{"compound": "BiMg15", "space_group": "#187", "system": "neutral Mg-site vacancy (site 4 of 5), 32-site supercell", "method": "mBEEF", "DOS near E_F (about ±0.4 eV) [states/eV per atom]": 0.405}
{"compound": "AgGa2Sc8", "space_group": "#12", "system": "neutral Sc-site vacancy (10-fold site), 33-site supercell", "method": "HISS", "DOS near E_F (about ±0.4 eV) [states/eV per atom]": 0.713}